## rhombohedral HfLa₂SrO₆ in R3
DFT-r2SCAN results
lattice constant a: 6.015 Å
lattice constant c: 15.21 Å

## YSi2 in P6/mmm, Li substituting for Si, 2.78% Li
DFT-r2SCAN results
lattice constant a: 4.085 Å
lattice constant c: 3.969 Å
change in volume per atom: -0.048 %

## TlO3Cl in R3m
DFT-r2SCAN results
lattice constant a: 6.049 Å
density: 5.587 g/cm³
mean distance to the nearest neighbour: 1.795 Å
mean distance from Cl to its 3 nearest neighbours: 1.498 Å
experiment: a = 6.092, c = 8.093 Å (R3m), density 5.5 g/cm³ (trigonal)

## monoclinic Pd₃Pt₄Sb in C2/m, Sn at the Sb position (Sn_Sb), 1/4 substitution
DFT-r2SCAN results
lattice constant a: 5.651 Å
lattice constant b: 5.652 Å
lattice constant c: 8.344 Å
mean distance from the doped site to its 12 nearest neighbours: 2.809 Å
change in volume per atom: -0.181 %

## tetragonal AuPt₅V₄ in P4/mmm
DFT-r2SCAN results
lattice constant a: 2.712 Å
lattice constant c: 19.71 Å
density: 15.76 g/cm³
mean distance to the nearest neighbour: 2.678 Å
shortest distance between two atoms: 2.626 Å

## rhombohedral Al₆GaP₂As₅ in R3m, Sn at the Al position (Sn_Al) (site 6 of 6), 1/18 substitution
DFT-r2SCAN results
lattice constant a: 4.001 Å
lattice constant c: 68.03 Å
mean distance from the doped site to its 4 nearest neighbours: 2.626 Å
change in volume per atom: 1.334 %

## 2H AlCu₃ martensite, Ni at the Cu position (Ni_Cu) (site 2 of 2), 1/24 substitution
DFT-r2SCAN results
lattice constant a: 4.186 Å
lattice constant b: 5.157 Å
lattice constant c: 4.445 Å
mean distance from the doped site to its 12 nearest neighbours: 2.553 Å
change in volume per atom: -0.448 %

## trigonal Co₅Rh₂Ru₃ in P3m1, Ga at the Co position (Ga_Co) (site 5 of 5), Ga doping level: 20%
DFT-PBEsol results
lattice constant a: 2.647 Å
lattice constant c: 20.31 Å
mean distance from the doped site to its 12 nearest neighbours: 2.595 Å
change in volume per atom: 2.385 %